Relaxed structures from a DFT study of Al(CH3)3 adsorbed on Al/Co-terminated CoAl(110) precovered with 3.3 CH2CHCH2 per nm²

They can include metastable forms and reference structures, such as a clean host or a free molecule. Learned potentials proposed many of the starting structures, and made any amorphous part.

A slab (Al33C12Co32H24), relaxed in rev-vdW-DF2 with the first 32 atoms held:
101
Lattice="9.8332 0 0 -3.2777 9.2708 0 0 0 25" pbc="T T F"
Al 0 0 6
Co 2.458 0 6
Al 4.917 0 6
Co 7.375 0 6
Co -0.819 2.318 6
Al 1.639 2.318 6
Co 4.097 2.318 6
Al 6.555 2.318 6
Al -1.639 4.635 6
Co 0.819 4.635 6
Al 3.278 4.635 6
Co 5.736 4.635 6
Co -2.458 6.953 6
Al 0 6.953 6
Co 2.458 6.953 6
Al 4.917 6.953 6
Co 0.819 1.159 8.007
Al 3.278 1.159 8.007
Co 5.736 1.159 8.007
Al 8.194 1.159 8.007
Al 0 3.477 8.007
Co 2.458 3.477 8.007
Al 4.917 3.477 8.007
Co 7.375 3.477 8.007
Co -0.819 5.794 8.007
Al 1.639 5.794 8.007
Co 4.097 5.794 8.007
Al 6.555 5.794 8.007
Al -1.639 8.112 8.007
Co 0.819 8.112 8.007
Al 3.278 8.112 8.007
Co 5.736 8.112 8.007
Co 2.47 0.009 10.015
Al 1.644 2.322 10.047
Co 4.079 2.331 10.005
Al 6.556 2.312 10.018
Co 9.015 2.309 10.009
Co 0.806 4.645 9.985
Al 3.272 4.64 10.021
Co 5.73 4.624 10.01
Al 8.184 4.62 10.016
Co -2.447 6.947 9.968
Al 0.008 6.965 10.041
Co 2.46 6.964 10.018
Al 4.919 6.955 10.037
Al -3.27 9.267 10.017
Al 1.63 9.258 10.036
Co 4.109 9.252 9.991
Co 5.707 1.109 11.952
Al 8.133 1.154 11.99
Al 0.038 3.437 11.98
Al 4.968 3.416 12.029
Co -0.881 5.724 12.012
Al 1.567 5.834 11.977
Al 6.527 5.833 11.968
Al -1.584 8.057 11.957
Co 5.798 8.139 12.04
Co 0.81 1.125 12.081
Al 3.258 1.201 12.068
Co 7.391 3.475 12.116
Co 2.47 3.571 12.055
Co 4.103 5.781 12.063
Al 3.316 8.107 12.071
Co 0.843 8.15 12.249
C 9.571 0.292 13.922
C 2.176 4.171 13.949
C 3.599 4.434 13.895
C 8.335 3.89 13.963
C -1.148 5.315 13.975
C 6.304 8.115 13.976
C 0.957 1.037 14.078
C 6.986 3.452 14.123
C 4.107 5.773 14.06
Al 5.165 0.456 14.227
H 4.245 3.615 14.237
H 8.638 0.778 14.253
H -0.71 3.193 14.289
H 1.603 5.063 14.257
H -2.563 7.723 14.335
C 0.578 7.869 14.298
H -1.949 5.912 14.446
H -0.46 7.533 14.366
H 1.795 0.478 14.507
H 6.825 2.462 14.547
H 6.284 4.196 14.519
H -0.214 5.515 14.511
H 5.107 5.832 14.5
H 3.421 6.481 14.539
H 5.492 7.657 14.538
H 0.844 2.01 14.559
H 1.87 3.323 14.563
H 1.21 7.051 14.677
H 0.573 8.618 15.123
H 3.999 8.319 15.245
H 3.183 2.068 15.275
C 4.159 1.639 15.534
C 3.266 9.077 15.535
H 7.11 0.666 15.937
H 4.809 2.467 15.866
H 3.998 1.021 16.436
H 2.702 8.665 16.391

A slab (Al33C12Co32H24), relaxed in rev-vdW-DF2 with the first 32 atoms held:
101
Lattice="9.8332 0 0 -3.2777 9.2708 0 0 0 25" pbc="T T F"
Al 0 0 6
Co 2.458 0 6
Al 4.917 0 6
Co 7.375 0 6
Co -0.819 2.318 6
Al 1.639 2.318 6
Co 4.097 2.318 6
Al 6.555 2.318 6
Al -1.639 4.635 6
Co 0.819 4.635 6
Al 3.278 4.635 6
Co 5.736 4.635 6
Co -2.458 6.953 6
Al 0 6.953 6
Co 2.458 6.953 6
Al 4.917 6.953 6
Co 0.819 1.159 8.007
Al 3.278 1.159 8.007
Co 5.736 1.159 8.007
Al 8.194 1.159 8.007
Al 0 3.477 8.007
Co 2.458 3.477 8.007
Al 4.917 3.477 8.007
Co 7.375 3.477 8.007
Co -0.819 5.794 8.007
Al 1.639 5.794 8.007
Co 4.097 5.794 8.007
Al 6.555 5.794 8.007
Al -1.639 8.112 8.007
Co 0.819 8.112 8.007
Al 3.278 8.112 8.007
Co 5.736 8.112 8.007
Al 0.011 0 10.019
Co 2.47 0.007 10.035
Co -0.815 2.318 10.017
Co 4.086 2.33 10.001
Al 6.563 2.317 10.017
Co 0.802 4.637 9.986
Al 3.275 4.634 10.022
Co 5.727 4.625 10.006
Al 8.188 4.627 10.019
Al 4.916 6.945 10.023
Co -2.442 6.954 9.972
Al 0.012 6.967 10.043
Co 2.465 6.96 10.008
Al 1.637 9.259 10.033
Co 4.11 9.255 9.975
Al 1.646 2.313 10.056
Co 5.737 1.113 11.943
Al 1.582 5.814 11.947
Al 6.532 5.834 11.949
Al 8.143 1.152 11.994
Al 0.052 3.412 12.014
Al 4.984 3.419 12.041
Co 2.48 3.543 12.047
Co -0.862 5.748 12.021
Al -1.557 8.067 11.999
Co 5.776 8.113 11.993
Co 0.793 1.061 12.111
Al 3.293 1.206 12.069
Co 7.405 3.5 12.104
Co 4.097 5.763 12.08
Al 3.34 8.101 12.052
Co 0.899 8.145 12.236
C 3.644 4.543 13.929
C 0.217 1.316 14.034
C 2.266 4.081 13.971
C 8.318 4.05 13.952
C -1.147 5.465 13.984
C 6.234 8.152 13.952
C -2.607 9.235 13.969
C 6.961 3.62 14.098
C 4.011 5.924 14.082
Al 5.177 0.51 14.208
H 8.984 1.413 14.295
H -0.733 3.369 14.307
H 4.379 3.796 14.26
H 1.563 4.853 14.324
C 0.872 7.754 14.282
H 1.205 6.714 14.361
H 6.608 7.226 14.405
H 5.293 8.427 14.438
H -1.616 9.02 14.388
H 6.272 4.393 14.461
H -0.205 5.635 14.512
H -1.918 6.088 14.464
H 4.991 6.117 14.522
H 3.247 6.582 14.509
H 0.828 2.03 14.589
H 6.784 2.651 14.566
H 2.122 3.175 14.561
H -0.166 7.787 14.635
H 2.759 1.477 14.956
H 1.451 8.169 15.14
C 3.77 1.363 15.365
H 7.514 0.88 15.528
C 6.639 0.215 15.581
H 3.753 8.458 15.631
H 4.087 2.349 15.745
H 3.678 0.711 16.253
H 6.163 0.413 16.558

A slab (Al33C12Co32H24), relaxed in rev-vdW-DF2 with the first 32 atoms held:
101
Lattice="9.8332 0 0 -3.2777 9.2708 0 0 0 25" pbc="T T F"
Al 0 0 6
Co 2.458 0 6
Al 4.917 0 6
Co 7.375 0 6
Co -0.819 2.318 6
Al 1.639 2.318 6
Co 4.097 2.318 6
Al 6.555 2.318 6
Al -1.639 4.635 6
Co 0.819 4.635 6
Al 3.278 4.635 6
Co 5.736 4.635 6
Co -2.458 6.953 6
Al 0 6.953 6
Co 2.458 6.953 6
Al 4.917 6.953 6
Co 0.819 1.159 8.007
Al 3.278 1.159 8.007
Co 5.736 1.159 8.007
Al 8.194 1.159 8.007
Al 0 3.477 8.007
Co 2.458 3.477 8.007
Al 4.917 3.477 8.007
Co 7.375 3.477 8.007
Co -0.819 5.794 8.007
Al 1.639 5.794 8.007
Co 4.097 5.794 8.007
Al 6.555 5.794 8.007
Al -1.639 8.112 8.007
Co 0.819 8.112 8.007
Al 3.278 8.112 8.007
Co 5.736 8.112 8.007
Al 0.011 0 10.019
Co 2.47 0.007 10.035
Co -0.815 2.318 10.017
Co 4.086 2.329 10.002
Al 6.563 2.317 10.017
Co 0.802 4.636 9.986
Al 3.274 4.633 10.023
Co 5.727 4.624 10.007
Al 8.188 4.627 10.019
Al 4.915 6.945 10.023
Co -2.443 6.954 9.972
Al 0.012 6.966 10.043
Co 2.465 6.96 10.008
Al 1.637 9.259 10.033
Co 4.11 9.255 9.975
Al 1.645 2.313 10.057
Co 5.736 1.113 11.944
Al 1.581 5.814 11.947
Al 6.531 5.833 11.949
Al 8.142 1.152 11.994
Al 0.051 3.411 12.015
Al 4.984 3.418 12.041
Co 2.479 3.542 12.049
Co -0.862 5.747 12.021
Al -1.557 8.066 11.999
Co 5.775 8.111 11.994
Co 0.791 1.06 12.111
Al 3.292 1.204 12.069
Co 7.405 3.5 12.105
Co 4.096 5.763 12.079
Al 3.339 8.101 12.051
Co 0.898 8.145 12.235
C 3.641 4.53 13.929
C 0.212 1.309 14.034
C 8.315 4.048 13.953
C 2.264 4.067 13.977
C -1.15 5.463 13.984
C 6.225 8.146 13.953
C -2.615 9.227 13.968
C 6.957 3.62 14.098
C 4.008 5.912 14.08
Al 5.173 0.512 14.209
H 8.979 1.408 14.292
H -0.739 3.366 14.31
H 4.378 3.784 14.257
H 1.561 4.838 14.332
C 0.876 7.748 14.278
H 1.209 6.708 14.359
H 6.598 7.219 14.405
H 5.285 8.421 14.441
H -1.624 9.009 14.386
H 6.269 4.394 14.46
H -0.207 5.632 14.513
H -1.92 6.087 14.463
H 4.988 6.104 14.522
H 3.245 6.569 14.51
H 0.823 2.022 14.591
H 6.779 2.651 14.565
H 2.123 3.159 14.562
H -0.161 7.782 14.636
H 2.747 1.451 14.97
H 1.46 8.163 15.133
C 3.763 1.35 15.373
H 7.519 0.878 15.522
C 6.636 0.224 15.585
H 3.738 8.462 15.647
H 4.07 2.339 15.752
H 3.685 0.696 16.259
H 6.164 0.44 16.56

A slab (Al33C12Co32H24), relaxed in rev-vdW-DF2 with the first 32 atoms held:
101
Lattice="9.8332 0 0 -3.2777 9.2708 0 0 0 25" pbc="T T F"
Al 0 0 6
Co 2.458 0 6
Al 4.917 0 6
Co 7.375 0 6
Co -0.819 2.318 6
Al 1.639 2.318 6
Co 4.097 2.318 6
Al 6.555 2.318 6
Al -1.639 4.635 6
Co 0.819 4.635 6
Al 3.278 4.635 6
Co 5.736 4.635 6
Co -2.458 6.953 6
Al 0 6.953 6
Co 2.458 6.953 6
Al 4.917 6.953 6
Co 0.819 1.159 8.007
Al 3.278 1.159 8.007
Co 5.736 1.159 8.007
Al 8.194 1.159 8.007
Al 0 3.477 8.007
Co 2.458 3.477 8.007
Al 4.917 3.477 8.007
Co 7.375 3.477 8.007
Co -0.819 5.794 8.007
Al 1.639 5.794 8.007
Co 4.097 5.794 8.007
Al 6.555 5.794 8.007
Al -1.639 8.112 8.007
Co 0.819 8.112 8.007
Al 3.278 8.112 8.007
Co 5.736 8.112 8.007
Co 2.451 0.005 10.006
Al 9.827 0 10.038
Al 1.633 2.32 10.003
Co 4.1 2.302 9.978
Al 6.551 2.318 10.016
Co 9.003 2.317 10.001
Co 0.822 4.634 9.983
Al 3.284 4.648 10.021
Co 5.733 4.645 9.998
Al 8.189 4.637 10.028
Al 0.002 6.949 10.028
Co -2.456 6.955 10
Co 2.46 6.959 10.021
Al 1.633 9.265 10.045
Co 4.108 9.266 10.01
Al 4.917 6.958 10.067
Al 4.84 3.497 11.919
Al 3.291 1.124 12
Al 8.219 1.152 11.998
Co 2.427 3.431 11.989
Al -0.058 3.505 11.977
Al 1.682 5.738 11.962
Al 6.581 5.791 11.979
Al -1.673 8.135 11.958
Al 3.239 8.184 11.985
Co 5.732 1.209 12.061
Co 0.832 1.251 12.055
Co 7.319 3.48 12.07
Co -0.809 5.789 12.071
Co 0.765 8.065 12.127
Co 4.105 5.85 12.161
Co 5.754 8.116 12.173
C 1.606 1.583 13.946
C 0.203 1.861 13.897
C 2.502 2.777 13.937
C 6.001 2.754 13.852
H 3.799 4.736 13.866
C 0.619 6.595 13.921
H -2.015 7.858 14.027
C 5.852 1.334 14.052
H -0.035 2.913 14.127
H 5.087 3.334 14.055
C 7.22 3.487 14.069
C -0.551 5.752 14.068
H 1.579 6.066 14.088
Al 4.619 7.414 14.146
C 0.684 8.011 14.14
C 6.718 7.952 14.081
H 9.327 1.213 14.423
H 3.465 2.55 14.417
H 1.941 0.696 14.496
H 6.704 0.841 14.524
H 4.911 1.038 14.524
H 2.058 3.614 14.505
H 7.093 4.498 14.467
H -0.319 4.76 14.472
H 7.99 2.944 14.625
C 4.179 5.511 14.563
H -1.376 6.187 14.642
H 1.625 8.375 14.551
H -0.177 8.462 14.65
H 6.571 8.828 14.727
H 6.556 7.064 14.753
H 5.029 5.083 15.118
H 3.349 5.664 15.276
C 4.219 8.305 15.886
H 7.883 0.055 16.029
H 3.145 8.324 16.129
H 4.699 7.671 16.654

A slab (Al33C12Co32H24), relaxed in rev-vdW-DF2 with the first 32 atoms held:
101
Lattice="9.8332 0 0 -3.2777 9.2708 0 0 0 25" pbc="T T F"
Al 0 0 6
Co 2.458 0 6
Al 4.917 0 6
Co 7.375 0 6
Co -0.819 2.318 6
Al 1.639 2.318 6
Co 4.097 2.318 6
Al 6.555 2.318 6
Al -1.639 4.635 6
Co 0.819 4.635 6
Al 3.278 4.635 6
Co 5.736 4.635 6
Co -2.458 6.953 6
Al 0 6.953 6
Co 2.458 6.953 6
Al 4.917 6.953 6
Co 0.819 1.159 8.007
Al 3.278 1.159 8.007
Co 5.736 1.159 8.007
Al 8.194 1.159 8.007
Al 0 3.477 8.007
Co 2.458 3.477 8.007
Al 4.917 3.477 8.007
Co 7.375 3.477 8.007
Co -0.819 5.794 8.007
Al 1.639 5.794 8.007
Co 4.097 5.794 8.007
Al 6.555 5.794 8.007
Al -1.639 8.112 8.007
Co 0.819 8.112 8.007
Al 3.278 8.112 8.007
Co 5.736 8.112 8.007
Co 2.443 0.009 9.992
Co -0.813 2.323 9.993
Co 4.082 2.332 10.004
Al 6.56 2.312 10.021
Co 0.815 4.634 10.01
Al 3.275 4.631 10.039
Co 5.739 4.625 9.995
Al 8.194 4.629 10.036
Co 2.484 6.943 9.986
Co -2.461 6.961 9.997
Al 0.008 6.958 10.029
Al 1.636 9.264 9.991
Co 4.11 9.252 9.988
Al 6.557 9.264 10.032
Al 1.657 2.318 10.06
Al 4.92 6.962 10.052
Co 5.717 1.089 11.914
Co 0.877 8.156 11.943
Co 0.804 1.113 12.047
Al 8.149 1.17 11.962
Al 0.067 3.421 12.018
Al 4.979 3.4 12.019
Co 4.101 5.75 12.046
Al 6.523 5.814 11.969
Al 1.601 5.856 12.005
Al -1.552 8.054 12.028
Al 3.281 1.141 12.089
Co 2.507 3.539 12.136
Co 7.409 3.475 12.112
Co -0.851 5.743 12.058
Al 3.314 8.096 12.118
Co 5.792 8.15 12.127
C -1.395 4.105 13.948
C 0.62 0.89 14.033
C 3.492 4.06 14.009
C 4.066 5.408 14.032
C -1.232 5.561 14.036
C -3.084 8.76 13.983
C 7.174 3.437 14.123
C 2.082 3.848 14.11
C 5.378 8.373 14.115
H -0.506 3.522 14.241
H 4.14 3.238 14.345
H -2.327 8.028 14.307
H 1.5 4.729 14.416
H 4.684 9.16 14.445
H 1.6 1.024 14.51
H -0.122 1.54 14.527
H 7.191 2.421 14.53
H 5.063 5.446 14.494
H -2.129 6.05 14.455
H 3.412 6.145 14.515
H 1.744 2.934 14.598
H 6.372 4.038 14.567
H -0.346 5.895 14.59
H 5.167 7.416 14.59
H 1.601 7.343 14.871
H 4.984 1.601 15.61
C 1.652 7.442 15.973
H 2.692 7.716 16.216
H 3.511 2.203 16.431
H 1.439 6.456 16.414
C 4.301 1.437 16.461
Al 0.376 8.852 16.46
H -1.79 7.423 16.696
H -2.183 9.15 16.902
C -1.423 8.38 17.1
H 4.894 1.623 17.375
H -1.377 8.254 18.198

A slab (Al32C9Co32H15), relaxed in rev-vdW-DF2 with the first 32 atoms held:
88
Lattice="9.8332 0 0 -3.2777 9.2708 0 0 0 25" pbc="T T F"
Al 0 0 6
Co 2.458 0 6
Al 4.917 0 6
Co 7.375 0 6
Co -0.819 2.318 6
Al 1.639 2.318 6
Co 4.097 2.318 6
Al 6.555 2.318 6
Al -1.639 4.635 6
Co 0.819 4.635 6
Al 3.278 4.635 6
Co 5.736 4.635 6
Co -2.458 6.953 6
Al 0 6.953 6
Co 2.458 6.953 6
Al 4.917 6.953 6
Co 0.819 1.159 8.007
Al 3.278 1.159 8.007
Co 5.736 1.159 8.007
Al 8.194 1.159 8.007
Al 0 3.477 8.007
Co 2.458 3.477 8.007
Al 4.917 3.477 8.007
Co 7.375 3.477 8.007
Co -0.819 5.794 8.007
Al 1.639 5.794 8.007
Co 4.097 5.794 8.007
Al 6.555 5.794 8.007
Al -1.639 8.112 8.007
Co 0.819 8.112 8.007
Al 3.278 8.112 8.007
Co 5.736 8.112 8.007
Al 0.008 0.003 10.038
Co 2.451 0.011 10.007
Al 4.922 0.004 9.99
Co -0.812 2.312 10.017
Co 4.076 2.332 10.001
Al 6.552 2.308 10.03
Al -1.635 4.635 10.034
Co 0.813 4.638 9.99
Al 3.284 4.638 10.033
Co 5.73 4.631 9.993
Co 2.485 6.943 9.987
Co -2.457 6.954 9.984
Al 0.005 6.951 10.021
Al 4.912 6.953 10.049
Co 4.11 9.258 9.987
Al 1.648 2.308 10.064
Co 5.71 1.089 11.938
Co 0.88 8.147 11.911
Al 8.136 1.178 12.02
Al 4.99 3.412 12.032
Al 0.072 3.451 11.995
Al 1.607 5.844 11.976
Al 6.529 5.819 11.959
Al -1.561 8.058 12.001
Co 5.794 8.145 12.043
Co 0.798 1.086 12.142
Al 3.276 1.159 12.112
Co 7.404 3.506 12.062
Co 2.492 3.553 12.056
Co 4.121 5.745 12.123
Co -0.826 5.756 12.11
Al 3.306 8.091 12.107
C -1.11 4.545 13.949
C -0.036 0.706 14.038
C 7.437 3.844 14.048
C 2.401 4.127 13.99
C 3.773 4.641 13.982
C 5.788 8.691 14.008
C 1.394 0.706 14.071
C -0.973 5.971 14.117
C 4.077 6.032 14.13
H -0.231 3.942 14.242
H 4.546 3.922 14.301
H 1.692 4.897 14.346
H -1.403 9.018 14.324
H -0.555 1.574 14.469
H 6.645 4.476 14.479
H 5.056 6.286 14.54
H -1.853 6.484 14.529
H 3.278 6.674 14.527
H 6.358 7.888 14.507
H 4.791 8.755 14.469
H 1.902 1.534 14.569
H 7.469 2.885 14.58
H 2.26 3.22 14.591
H -0.042 6.346 14.555
